cubic YLa6S8 (Fm-3m); r2SCAN+rVV10; interband ε2 (0.5 eV): 8.6; interband ε2 (0.75 eV): 5.7; interband ε2 (1 eV): 6.9; interband ε2 (1.25 eV): 2.7; interband ε2 (1.5 eV): 1.4; interband ε2 (2 eV): 1.5
triclinic C11H10Cl4N2Pd (P-1); HSE06; calculated least direct gap: 3.65 eV; calculated band gap with spin-orbit coupling: 3.52 eV
tetragonal Nb5TiSb2 (P-4m2); r2SCAN; states at the Fermi level per eV per atom of its element (Ti 3d): 1.51; states at the Fermi level per eV per atom of its element (Nb 4d): 1.06; states at the Fermi level per eV per atom of its element (Sb 5s): 0.020; states at the Fermi level per eV per atom of its element (Sb 5p): 0.12
monoclinic Ca2O2Br3 (C2/m); r2SCAN+rVV10; electron density of states mass: 12 m_e; effective density of conduction states at 300 K: 1.1e+21 per cm³; distance to the next conduction band of its spin: 3.03 eV; hole mass: 5.6 m_e; hole density of states mass: 10 m_e; effective density of valence states at 300 K: 8.3e+20 per cm³
tetragonal MnBa3S5 (I4/mcm); r2SCAN+rVV10; electron mass (in the ab plane): 5.6 m_e; electron mass (along c): 1.6 m_e
cubic Zr4AuS8 (F-43m); r2SCAN; mean Bader basin volume (Au): 24.8 Å³; mean Bader basin volume (Zr): 12.7 Å³; mean Bader basin volume (S): 27.7 Å³
monoclinic InNa2K3Br6 (C2/m); r2SCAN+SOC; valence spin splitting: 0.00 meV; valence spin splitting coefficient α: 0.00 eV Å; conduction spin splitting: 0.00 meV; conduction spin splitting coefficient α: 0.00 eV Å
tetragonal TiGaSbO6 (P42nm); r2SCAN shifted to the HSE06 gap; refractive index at long wavelengths: 2.09; electronic permittivity: 4.38; refractive index at 589 nm: 2.15; birefringence at long wavelengths: 0.127; birefringence at 589 nm: 0.134; Abbe number: 27